Simulation summary

We ran r2SCAN+rVV10 on the reaction Ge2H6(g) + H* → GeH3* + GeH4(g) (exchange with a surface group; the molecule's Ge atom gives one of its own H atoms to the leaving group, and takes the surface's) at a surface Si atom on H-terminated Si(001)-(2×1) under +1.5% biaxial strain (periodic surface cell, 2.44 nm²) and found that its ΔZPE‡ (transition state minus adsorbed state) is -0.10 eV, its difference in zero-point energy between the transition state and the separated reactants is -0.07 eV, its zero-point correction to E_ads before reaction is 0.02 eV and its zero-point energy correction to the reaction energy from the separated reactants to the separated products is -0.02 eV.